Crystal  Space group  System  Method  Result
NbMoSe4  P-6m2  -0.8% biaxial strain in the (0001) plane  GFN1-xTB (tight binding)  volume 19 Å3/atom
HgZn3S3Se  P3m1  +1% uniaxial strain along [1-100]  optB88-vdW  electron effective mass 0.12 m0